PET-OMat-S (machine-learned potential) run on Co₇Rh (C2/m, #12) finished: formation energy = 0.04 eV per atom
MACE-MPA-0 (machine-learned potential) run on Rh₃Si₂ (P-3m1, #164), +3% biaxial strain in the (10-10) plane finished: energy relative to the unstrained cell = 21.60 meV/atom, mean in-plane stress, positive in tension = 7.744 GPa
GGA-PBEsol run on Au₅Ba (P6/mmm, #191), +3% uniaxial strain along [1-100] finished: energy relative to the unstrained cell = 1.834 meV/atom, uniaxial stress, positive in tension = 1.220 GPa
GGA-PBEsol run on Ti₃HfBe₄Si₄ (P2/m, #10), +4.5% shear strain between [010] and [001] finished: density of states within about 0.4 eV of the Fermi level = 0.278 states/eV per atom, energy relative to the unstrained cell = 10.77 meV/atom, shear stress = 5.994 GPa
MACE-MPA-0 (machine-learned potential) run on SnLi₂Pb (Fm-3m, #225), +3% shear strain between [110] and [001] finished: energy relative to the unstrained cell = 1.290 meV/atom, shear stress = 0.631 GPa
PET-OMat-S (machine-learned potential) run on InSbSeTe₂, 2D slab, +0.5% biaxial strain in its plane finished: energy relative to the unstrained cell = 0.368 meV/atom, mean in-plane stress, positive in tension = 0.377 N/m
PBE+U run on CaMg4Sc (R3m) finished: volume = 25.7 Å³ per atom
PBE+D3(BJ) run on ReSSe (P-1, #2), +2% biaxial strain in the (001) plane finished: longest distance from Se to its first shell of neighbours = 2.649 Å, strain normal to the (001) plane = -2.179 %
rigid-ion Morse (force field) run on ordered Sn₀.₅Ge₀.₅O₂ (P2₁/c, #14), +1.6% biaxial strain in the (001) plane (remark: without LO-TO splitting) finished: highest zone-center phonon frequency = 842 cm⁻¹
r²SCAN run on HfCoNiSi2 (I-4m2), -0.8% biaxial strain in the (001) plane finished: density of states within about 0.2 eV of the Fermi level = 0.689 states/eV per atom, energy relative to the unstrained cell = 1.458 meV/atom, mean in-plane stress, positive in tension = -2.352 GPa
rSCAN run on Mg6As3Bi (R-3m), +1.5% biaxial strain in the (0001) plane finished: density of states within about 0.2 eV of the Fermi level = 0.138 states/eV per atom
GGA-PBEsol run on ZnBaF₂Cl₂ (R-3m, #166) finished: formation energy = -2.06 eV per atom